Na2TlAgBr6 in R3 / r2SCAN+rVV10 shifted to the HSE06 gap / refractive index at 589 nm (E ⊥ c): 2.90 / refractive index for 589 nm light polarised parallel to the c-axis: 3.27
lithium aluminum sulfate (LiAl(SO4)2) in C2/m, #12 / r2SCAN shifted to the HSE06 gap / real part of the refractive index for E ∥ b at 589 nm: 1.61 / RI at 589 nm (vibration direction 15° from a): 1.61 / index of refraction at 589 nm for light polarized 19° from the c-axis: 1.63
BeEuRbF6 in P21/m, #11 / r2SCAN shifted to the HSE06 gap / RI at 589 nm (vibration direction 55° from a): 1.42 / index of refraction at 589 nm for light polarized 32° from the c-axis: 1.43 / real part of the refractive index for E ∥ b at 589 nm: 1.44
InSrF5 in C2/c, #15 / r2SCAN shifted to the HSE06 gap / refractive index for 589 nm light polarised parallel to the c-axis: 1.41 / real part of the refractive index for E ∥ b at 589 nm: 1.41 / n(589 nm) for E ⊥ bc: 1.42